Simulation summary

| formula | space group | case | theory | remark | result |
|---|---|---|---|---|---|
| Mn2CoSn | F-43m | - | DFT (PBEsol) | doubtful | average DOS within approximately ±0.4 eV of the Fermi level 0.975 states/eV per atom; spin polarization ratio near the Fermi energy 52.19 %; highest spin magnetic moment among all atomic sites 2.969 μ_B |
| Ca2Zn3GaGe4 | No. 115 | neutral interstitial C atom (C_{i}), 30 atoms per supercell | DFT (PBEsol) | - | average DOS within approximately ±0.4 eV of the Fermi level 0.244 states/eV per atom |
| La2Pt4AuSn3 | P-4m2 | - | HSE06 hybrid DFT | - | average DOS within approximately ±0.4 eV of the Fermi level 0.498 states/eV per atom |
| NbMo3SSe7 | P3m1 | - | r2SCAN meta-GGA | - | average DOS within approximately ±0.4 eV of the Fermi level 0.207 states/eV per atom |
| ZrNbCo4 | No. 216 | neutral vacant Nb site (VNb), 24 atoms per supercell | HSE06 hybrid DFT | - | average DOS within approximately ±0.4 eV of the Fermi level 0.422 states/eV per atom; spin polarization ratio near the Fermi energy 34.82 %; net spin magnetic moment per cell 23.04 μ_B; highest spin magnetic moment among all atomic sites 2.118 μ_B |
| SnSi6C4Ge3 | No. 8 | - | SCAN+rVV10 | - | average DOS within approximately ±0.4 eV of the Fermi level 0.133 states/eV per atom |
| MgCu2Zn10 | No. 2 | neutral vacant Zn site (VZn) (14-fold site), 26 atoms per supercell | HISS | - | average DOS within approximately ±0.4 eV of the Fermi level 0.230 states/eV per atom |
| Zr | Fm-3m | W substituting for Zr, 1 in 27 | AM05 | - | average DOS within approximately ±0.4 eV of the Fermi level 1.512 states/eV per atom |